Relaxed structures from a DFT study of the reaction O-AlMe(OiPr)* + O3 → O-Al(OiPr)(CH2-OOOH)* (oxidant's insertion; following O-H* + AlMe2(OiPr) → O-AlMe(OiPr)* + CH4; the grafted Al is bonded to one O and one OH of the surface) on hydroxylated α-Al2O3(0001), with 15.3 bridging OH per nm²

They can include metastable forms and reference structures, such as a clean host or a free molecule. Learned potentials proposed many of the starting structures, and made any amorphous part.

A slab (Al50C4H30O88, net moment 2 μB), relaxed in r2SCAN+rVV10 with the first 35 atoms held:
172
Lattice="12.5758 0 0 -6.2879 10.891 0 0 0 25" pbc="T T F"
Al 0.001 0 6
Al 8.085 1.556 6
Al 3.594 3.112 6
Al -0.897 4.668 6
Al 7.187 6.224 6
Al 2.696 7.78 6
Al -1.796 9.335 6
O 11.002 0.59 6.137
O 1.299 1.069 6.137
O 3.871 1.453 6.137
O 6.511 2.146 6.137
O 9.383 2.625 6.137
O -0.621 3.009 6.137
O 2.019 3.702 6.137
O 4.892 4.181 6.137
O 7.464 4.565 6.137
O -2.472 5.258 6.137
O 0.401 5.737 6.137
O 2.972 6.121 6.137
O 5.612 6.814 6.137
O -4.091 7.293 6.137
O -1.519 7.677 6.137
O 1.121 8.369 6.137
O 3.994 8.848 6.137
O 6.565 9.233 6.137
O -3.37 9.925 6.137
O -0.498 10.404 6.137
O 2.074 10.788 6.137
Al 5.39 1.038 7.002
Al 0.899 2.594 7.002
Al 8.984 4.149 7.002
Al 4.492 5.705 7.002
Al 0.001 7.261 7.002
Al -4.49 8.817 7.002
Al 3.594 10.373 7.002
Al 2.695 0.517 7.28
Al 10.779 2.075 7.281
Al 6.291 3.631 7.283
Al 1.796 5.187 7.275
Al -2.695 6.743 7.281
Al 5.392 8.298 7.283
Al 0.899 9.857 7.281
O 4.278 0.069 8.283
O 6.791 0.563 8.281
O 9.6 0.934 8.28
O -0.214 1.613 8.279
O 2.299 2.109 8.271
O 5.109 2.491 8.281
O 7.869 3.179 8.283
O 10.381 3.67 8.274
O 0.613 4.042 8.273
O 3.376 4.733 8.283
O 5.889 5.225 8.282
O 8.7 5.6 8.281
O -1.12 6.295 8.269
O 1.402 6.79 8.274
O 4.204 7.155 8.282
O 6.973 7.843 8.28
O -3.091 8.34 8.278
O -0.283 8.716 8.283
O 2.477 9.404 8.285
O 4.992 9.891 8.281
O -4.773 10.265 8.278
Al 3.599 3.101 9.143
Al -0.908 4.67 9.142
Al 2.693 7.785 9.15
Al 8.089 1.56 9.156
Al 7.191 6.223 9.156
Al -1.801 9.34 9.157
Al 6.294 10.878 9.155
Al 5.394 1.04 9.621
Al 0.886 2.567 9.596
Al 8.982 4.156 9.623
Al 4.499 5.709 9.609
Al -0.016 7.285 9.6
Al -4.484 8.811 9.618
Al 3.597 10.377 9.616
O 2.212 3.568 10.429
O 0.205 5.646 10.403
O 8.367 0.13 10.464
O 11.192 0.476 10.472
O 1.12 0.955 10.462
O 3.874 1.679 10.471
O 6.692 2.042 10.479
O 9.203 2.525 10.472
O -0.615 3.226 10.452
O 4.684 4.085 10.487
O 7.457 4.79 10.47
O -2.277 5.143 10.471
O 2.953 6.34 10.469
O 5.8 6.712 10.455
O 8.309 7.184 10.476
O -1.522 7.903 10.468
O 1.305 8.253 10.487
O 3.811 8.735 10.467
O 6.571 9.453 10.466
O -3.178 9.812 10.47
O -0.674 10.299 10.47
Al 1.75 5.143 11.203
Al 2.707 0.512 11.401
Al 10.79 2.074 11.401
Al 6.286 3.638 11.421
Al -2.68 6.726 11.421
Al 5.404 8.297 11.396
Al 0.915 9.872 11.391
Al -0.009 0.017 11.728
Al 8.071 1.594 11.73
Al 3.564 3.138 11.723
Al -0.874 4.658 11.726
Al 7.168 6.245 11.725
Al 2.701 7.811 11.733
Al -1.798 9.341 11.727
O 0.687 4.329 12.543
O 6.942 0.457 12.61
O 9.609 1.108 12.579
O -0.401 1.544 12.623
O 2.432 2.024 12.588
H 0.352 2.161 12.641
O 5.084 2.699 12.596
O 7.652 3.102 12.636
O -2.002 3.544 12.623
O 3.084 4.736 12.621
O 6.005 5.137 12.565
H 3.847 5.353 12.636
O 8.693 5.762 12.586
O -1.284 6.201 12.555
O 4.221 7.305 12.556
O 6.766 7.764 12.629
O -2.933 8.221 12.618
O -0.241 8.879 12.589
O 2.289 9.336 12.617
O 5.142 9.778 12.601
O -4.757 10.441 12.577
O -2.209 10.867 12.627
H 4.823 0.599 12.667
H 8.378 3.746 12.687
O 1.565 6.736 12.74
H 0.687 7.181 12.733
H 7.516 8.384 12.659
H 3.042 9.951 12.654
H 7.324 0.192 13.451
H 9.764 1.393 13.479
H 2.68 1.786 13.487
H 5.262 2.893 13.516
H -1.597 3.3 13.461
H 6.137 4.98 13.502
H 8.808 6.006 13.504
H -1.089 6.162 13.513
H 4.39 7.405 13.494
H -2.589 8.004 13.486
H -0.12 9.203 13.483
H 5.481 9.495 13.453
H -4.584 10.699 13.485
Al 1.47 5.214 13.836
O 0.06 5.702 14.801
H 0.628 1.205 14.946
O 4.607 5.333 15.069
O 3.804 4.358 15.223
O 2.416 4.777 15.312
H 1.068 8.07 15.43
H -0.701 8.238 15.363
C 1.514 1.295 15.56
H 1.907 2.28 15.776
C 0.133 7.825 15.942
H 1.93 0.427 16.052
H -2.185 6.327 16.056
C -0.03 6.313 16.068
H 0.771 5.933 16.716
C -1.371 5.956 16.689
H -1.474 4.874 16.774
H 0.134 8.31 16.92
H -1.485 6.397 17.681

A slab (Al50C4H30O88), relaxed in r2SCAN+rVV10 with the first 35 atoms held:
172
Lattice="12.5758 0 0 -6.2879 10.891 0 0 0 25" pbc="T T F"
Al 0.001 0 6
Al 8.085 1.556 6
Al 3.594 3.112 6
Al -0.897 4.668 6
Al 7.187 6.224 6
Al 2.696 7.78 6
Al -1.796 9.335 6
O 11.002 0.59 6.137
O 1.299 1.069 6.137
O 3.871 1.453 6.137
O 6.511 2.146 6.137
O 9.383 2.625 6.137
O -0.621 3.009 6.137
O 2.019 3.702 6.137
O 4.892 4.181 6.137
O 7.464 4.565 6.137
O -2.472 5.258 6.137
O 0.401 5.737 6.137
O 2.972 6.121 6.137
O 5.612 6.814 6.137
O -4.091 7.293 6.137
O -1.519 7.677 6.137
O 1.121 8.369 6.137
O 3.994 8.848 6.137
O 6.565 9.233 6.137
O -3.37 9.925 6.137
O -0.498 10.404 6.137
O 2.074 10.788 6.137
Al 5.39 1.038 7.002
Al 0.899 2.594 7.002
Al 8.984 4.149 7.002
Al 4.492 5.705 7.002
Al 0.001 7.261 7.002
Al -4.49 8.817 7.002
Al 3.594 10.373 7.002
Al 2.695 0.517 7.28
Al 10.78 2.075 7.281
Al 6.291 3.631 7.282
Al 1.796 5.187 7.277
Al -2.695 6.743 7.281
Al 5.392 8.298 7.283
Al 0.899 9.857 7.28
O 4.277 0.069 8.282
O 6.791 0.563 8.281
O 9.601 0.935 8.28
O -0.214 1.615 8.281
O 2.299 2.11 8.274
O 5.11 2.492 8.281
O 7.87 3.178 8.283
O 10.383 3.67 8.279
O 0.614 4.041 8.276
O 3.376 4.731 8.284
O 5.888 5.224 8.283
O 8.7 5.599 8.282
O -1.12 6.293 8.272
O 1.4 6.788 8.271
O 4.205 7.154 8.28
O 6.971 7.842 8.281
O -3.093 8.339 8.277
O -0.286 8.716 8.279
O 2.478 9.405 8.28
O 4.992 9.893 8.279
O -4.774 10.265 8.279
Al 3.599 3.102 9.144
Al 2.692 7.786 9.145
Al 8.091 1.56 9.155
Al -0.906 4.67 9.152
Al 7.19 6.222 9.155
Al -1.802 9.338 9.153
Al 6.292 10.879 9.157
Al 5.396 1.039 9.616
Al 0.888 2.572 9.598
Al 8.986 4.156 9.624
Al 4.495 5.71 9.611
Al -0.016 7.281 9.598
Al -4.491 8.81 9.618
Al 3.598 10.377 9.615
O 2.21 3.572 10.444
O 0.206 5.641 10.408
O 8.367 0.133 10.46
O 11.192 0.479 10.473
O 1.121 0.956 10.464
O 3.877 1.679 10.466
O 6.693 2.043 10.477
O 9.204 2.527 10.475
O -0.607 3.227 10.467
O 4.686 4.087 10.49
O 7.459 4.788 10.47
O -2.277 5.139 10.481
O 2.954 6.337 10.463
O 5.797 6.705 10.462
O 8.306 7.182 10.473
O -1.524 7.902 10.465
O 1.305 8.26 10.468
O 3.812 8.736 10.457
O 6.565 9.452 10.467
O -3.179 9.81 10.466
O -0.676 10.299 10.47
Al 1.751 5.157 11.234
Al 2.707 0.508 11.382
Al 10.791 2.075 11.401
Al 6.286 3.637 11.407
Al -2.685 6.724 11.416
Al 5.395 8.293 11.412
Al 0.916 9.871 11.381
Al 12.563 0.011 11.733
Al 8.072 1.592 11.729
Al 3.561 3.14 11.722
Al -0.858 4.66 11.747
Al 7.16 6.246 11.723
Al 2.706 7.815 11.72
Al -1.8 9.336 11.724
O 6.94 0.455 12.609
H 4.841 0.583 12.65
O 9.61 1.11 12.576
O -0.394 1.543 12.631
O 2.45 1.998 12.598
H 0.362 2.155 12.633
O 5.087 2.686 12.591
O 7.652 3.104 12.638
O -1.995 3.542 12.637
O 0.7 4.36 12.594
O 3.092 4.708 12.647
O 6.012 5.126 12.595
O 8.682 5.768 12.598
O -1.293 6.207 12.551
H 0.643 7.191 12.614
O 4.211 7.311 12.555
O 6.766 7.765 12.626
O -2.935 8.221 12.618
O -0.242 8.871 12.578
O 2.281 9.337 12.602
O 5.131 9.782 12.597
O -4.753 10.431 12.563
O -2.204 10.865 12.626
H 8.385 3.741 12.686
H 3.852 5.324 12.714
O 1.52 6.745 12.655
H 7.51 8.388 12.651
H 3.04 9.944 12.654
H 7.33 0.175 13.441
H 2.843 1.687 13.417
H 9.768 1.367 13.484
H 5.289 2.911 13.499
H -1.576 3.256 13.454
H 6.328 4.906 13.474
H 8.781 6.087 13.495
H -1.06 6.22 13.499
H 4.314 7.438 13.507
H -2.587 7.998 13.484
H -0.099 9.161 13.481
H 5.401 9.502 13.474
H -4.587 10.643 13.481
Al 1.497 5.331 13.875
H 1.069 2.668 14.819
O 0.08 5.841 14.82
O 2.919 5.784 14.958
H 2.854 3.127 15.144
H -2.509 5.448 15.145
C 1.807 3.205 15.399
O 3.747 7.838 15.398
O 2.709 7.124 15.532
H -2.053 7.048 15.79
C -0.545 5.526 16.037
C -2.003 5.967 15.964
H -0.545 4.433 16.189
H 1.553 3.609 16.367
H -2.537 5.748 16.891
H 0.174 7.259 17.092
C 0.172 6.173 17.213
H 1.211 5.845 17.261
H -0.319 5.926 18.157

A slab (Al50C4H30O88), relaxed in r2SCAN+rVV10 with the first 35 atoms held:
172
Lattice="12.5758 0 0 -6.2879 10.891 0 0 0 25" pbc="T T F"
Al 0.001 0 6
Al 8.085 1.556 6
Al 3.594 3.112 6
Al -0.897 4.668 6
Al 7.187 6.224 6
Al 2.696 7.78 6
Al -1.796 9.335 6
O 11.002 0.59 6.137
O 1.299 1.069 6.137
O 3.871 1.453 6.137
O 6.511 2.146 6.137
O 9.383 2.625 6.137
O -0.621 3.009 6.137
O 2.019 3.702 6.137
O 4.892 4.181 6.137
O 7.464 4.565 6.137
O -2.472 5.258 6.137
O 0.401 5.737 6.137
O 2.972 6.121 6.137
O 5.612 6.814 6.137
O -4.091 7.293 6.137
O -1.519 7.677 6.137
O 1.121 8.369 6.137
O 3.994 8.848 6.137
O 6.565 9.233 6.137
O -3.37 9.925 6.137
O -0.498 10.404 6.137
O 2.074 10.788 6.137
Al 5.39 1.038 7.002
Al 0.899 2.594 7.002
Al 8.984 4.149 7.002
Al 4.492 5.705 7.002
Al 0.001 7.261 7.002
Al -4.49 8.817 7.002
Al 3.594 10.373 7.002
Al 2.695 0.517 7.28
Al 10.78 2.075 7.281
Al 6.291 3.631 7.283
Al 1.796 5.186 7.277
Al -2.695 6.743 7.281
Al 5.392 8.298 7.283
Al 0.898 9.857 7.281
O 4.279 0.068 8.281
O 6.791 0.562 8.28
O 9.6 0.934 8.28
O -0.215 1.615 8.279
O 2.298 2.11 8.27
O 5.11 2.492 8.28
O 7.869 3.179 8.282
O 10.381 3.67 8.276
O 0.613 4.043 8.273
O 3.377 4.733 8.285
O 5.889 5.226 8.283
O 8.7 5.6 8.281
O -1.119 6.294 8.271
O 1.402 6.789 8.275
O 4.205 7.154 8.284
O 6.971 7.842 8.281
O -3.092 8.339 8.277
O -0.283 8.716 8.283
O 2.477 9.403 8.285
O 4.992 9.892 8.28
O -4.773 10.265 8.276
Al 3.598 3.099 9.145
Al -0.906 4.67 9.146
Al 2.693 7.785 9.148
Al 8.089 1.559 9.154
Al 7.192 6.222 9.156
Al -1.802 9.34 9.155
Al -6.282 10.881 9.156
Al 5.393 1.039 9.62
Al 0.887 2.57 9.598
Al 8.983 4.155 9.621
Al 4.495 5.706 9.609
Al -0.016 7.282 9.602
Al -4.484 8.814 9.618
Al 3.598 10.378 9.614
O 2.208 3.572 10.433
O 0.208 5.644 10.41
O 8.367 0.128 10.463
O 11.192 0.475 10.47
O 1.119 0.956 10.459
O 3.872 1.678 10.462
O 6.696 2.041 10.475
O 9.203 2.524 10.471
O -0.614 3.229 10.454
O 4.688 4.086 10.488
O 7.458 4.789 10.47
O -2.28 5.141 10.475
O 2.954 6.343 10.473
O 5.794 6.704 10.468
O 8.303 7.183 10.472
O -1.525 7.905 10.464
O 1.305 8.252 10.488
O 3.813 8.737 10.465
O 6.57 9.453 10.463
O -3.177 9.815 10.465
O -0.671 10.298 10.472
Al 1.751 5.145 11.228
Al 2.703 0.515 11.405
Al 10.793 2.071 11.393
Al 6.284 3.636 11.409
Al -2.689 6.731 11.413
Al 5.407 8.301 11.392
Al 0.916 9.869 11.391
Al -0.003 0.019 11.732
Al 8.072 1.59 11.727
Al 3.559 3.135 11.726
Al -0.879 4.66 11.733
Al 7.162 6.245 11.728
Al 2.706 7.808 11.727
Al -1.799 9.338 11.723
O -1.309 6.201 12.541
O 6.944 0.453 12.613
O 9.61 1.102 12.573
O -0.403 1.546 12.622
O 2.438 2.015 12.59
O 5.092 2.691 12.574
O 7.658 3.103 12.636
O -2.003 3.535 12.633
O 0.672 4.342 12.57
O 3.096 4.734 12.607
O 6.021 5.125 12.607
H 3.859 5.346 12.636
O 8.685 5.764 12.59
O 4.225 7.308 12.567
O 6.767 7.77 12.626
O -2.945 8.227 12.604
O -0.243 8.869 12.594
O 2.293 9.333 12.614
O 5.146 9.778 12.605
H 3.042 9.952 12.648
O -4.756 10.445 12.575
O -2.201 10.862 12.624
H 4.828 0.597 12.661
H 0.364 2.145 12.658
H 8.397 3.733 12.675
O 1.571 6.734 12.743
H 0.714 7.22 12.749
H 7.515 8.392 12.652
H -1.556 3.227 13.427
H 5.521 9.512 13.448
H 7.33 0.187 13.45
H 9.774 1.374 13.476
H 2.765 1.781 13.47
H 5.266 2.782 13.51
H 6.372 4.845 13.456
H 8.819 6.033 13.499
H -1.045 6.301 13.473
H 4.372 7.554 13.481
H -2.653 8.038 13.498
H -0.134 9.202 13.487
H -4.564 10.698 13.484
Al 1.431 5.235 13.881
O 0.094 6.006 14.802
H -2.33 4.977 15.035
O 3.801 1.714 15.116
H 2.243 3.301 15.1
H 3.537 4.514 15.26
O 2.408 0.056 15.399
C 2.465 4.345 15.366
H -2.367 6.661 15.613
O 3.458 0.675 15.797
C -2.029 5.644 15.847
C -0.511 5.635 16.017
H -0.212 4.61 16.29
H 2.146 4.549 16.386
H -2.531 5.329 16.764
H -0.382 7.6 16.881
C -0.076 6.579 17.126
H 1.01 6.567 17.229
H -0.521 6.304 18.085
